{"compound": "methylated amorphous SiO₂ with 2.8 Si-CH₃/nm² and 1.4 OH/nm² (model of SiOCH)", "system": "reaction MeSH → SMe* + H* (by S-H scission, opening one of the surface's Si-O bonds; MeSH = methanethiol), 1.45 nm² cell, gas at 10 Pa", "method": "transition-state theory on r2SCAN+rVV10", "remark": "this method missed its lab check on sticking probabilities; one patch of a glass that a learned potential made; the product can fall back, so it assumes a further step that takes 1 s; the slab may have a lower form", "log₁₀ of the net reaction rate per surface site (s⁻¹) at 150 °C, side reactions ignored": -11.4, "log₁₀ of the net reaction rate per surface site (s⁻¹) at 250 °C, side reactions ignored": -11.6, "log₁₀ of the net reaction rate per surface site (s⁻¹) at 350 °C, side reactions ignored": -11.8, "log₁₀ of the net reaction rate per surface site (s⁻¹) at 450 °C, side reactions ignored": -12.0}
{"compound": "amorphous Si₃N₄ surface with 4.3 NH₂ nm⁻² and 4.3 NH nm⁻²", "system": "reaction [C6H4S]H* + RuO4 → [C6H4S]ORuO2(OH)* at a full inhibitor layer of benzenethiol (bound by PhSH + NH2* → C6H5S* + NH3; 3.4 per nm²), 1.16 nm² cell, gas at 10 Pa", "method": "transition-state theory on r2SCAN+rVV10", "remark": "not checked against measurements; its edge-sharing tetrahedra may be unusually reactive; one patch of a glass that a learned potential made; the slab has a lower form; with estimated vibrations", "log₁₀ of the net reaction rate per surface site (s⁻¹) at 150 °C, side reactions ignored": -4.3, "log₁₀ of the net reaction rate per surface site (s⁻¹) at 250 °C, side reactions ignored": -3.4, "log₁₀ of the net reaction rate per surface site (s⁻¹) at 350 °C, side reactions ignored": -2.7}
{"compound": "bare Ru(0001) surface", "system": "reaction [C5H6O2]H* + Ti(NMe2)4 → [C5H6O2]Ti(NMe2)3* + HNMe2 (Ti(NMe2)4 = tetrakis(dimethylamido)titanium) at a full inhibitor layer of acetylacetone (enol) (bound by Hacac → C5H7O2* + ½ H2; 2.5 per nm²), less one molecule per cell,, 1.57 nm² cell, gas at 10 Pa", "method": "transition-state theory on rev-vdW-DF2//r2SCAN+rVV10", "remark": "not checked against measurements; with estimated vibrations", "log₁₀ of the net reaction rate per surface site (s⁻¹) at 150 °C, side reactions ignored": 3.4, "log₁₀ of the net reaction rate per surface site (s⁻¹) at 250 °C, side reactions ignored": 1.5, "log₁₀ of the net reaction rate per surface site (s⁻¹) at 350 °C, side reactions ignored": 0.2}